DFT results

Calculations on defect chalcopyrite cadmium indium telluride with a fit to the RPA's screening (on r2SCAN's bands) yield a screening wave vector of 1.13 Å⁻¹.